First-principles data

DFT-r2SCAN run on β-gallium sesquioxide, C_i center, net charge 0, at the O lattice position having 3 Ga atoms 1.84 to 1.94 Å away finished: O Bader charge (mean of 2 atoms, 3.0 Å from defect centre) = -1.30 e, Bader effective charge of an individual O atom at a distance of 3.1 Å from the defect center = -1.30 e, Bader effective charge of an individual Ga atom at a distance of 3.1 Å from the defect center = 1.91 e, Bader effective charge of an individual O atom at a distance of 3.2 Å from the defect center = -1.30 e, Bader effective charge of an individual Ga atom at a distance of 3.2 Å from the defect center = 1.90 e, Bader effective charge of an individual O atom at a distance of 3.6 Å from the defect center = -1.29 e
r2SCAN on r2SCAN+rVV10 geometries run on amorphous Al2O3 with 7.2 F atoms/nm², O atom (bonded to 2 H, and to Al of the surface; donating an H bond to F) of intact adsorbed H2O, surface coverage 0.90 nm⁻² (remark: one small patch, and a learned potential made the glass; the surface is metastable, as it has a lower form; a bond of the surface opens) finished: net Bader charge of the oxygen atom in the ground state = -1.33 e, Bader charge of O with the core hole (hole charge included) = -1.04 e, screening electrons gained by the adsorbate with the core hole (Bader count, which overstates charge transfer) = 0.13